At the r²SCAN level, Ca2Si5N8 (P21) shows a minimum Si–N interatomic distance of 1.67 Å and a minimum Ca–N interatomic distance of 2.40 Å. According to r²SCAN, trigonal sodium gadolinium mercury fluoride NaGdHgF6 (P3) has a minimum Na–F interatomic distance of 2.28 Å, a minimum Gd–F interatomic distance of 2.32 Å and a minimum Hg–F interatomic distance of 2.39 Å. According to r²SCAN, cubic titanium silver nitride Ti3AgN (Pm-3m) has a minimum Ti–N interatomic distance of 2.07 Å and a minimum Ti–Ag interatomic distance of 2.92 Å. At the r²SCAN level, Ti2Ni-type Hf2Pt shows a minimum Hf–Pt interatomic distance of 2.71 Å.